First-principles data

## Pd_4 cluster on TiN(111) with NH at 100% of the next-layer N sites, before reaction with the surface
PBEsol results
remark: the same calculation in r2SCAN+rVV10 missed its lab check; a lower flat form between the capping groups may have been missed; an idealized termination
energy of the heaped or upright form less the flat-lying form: -1.19 eV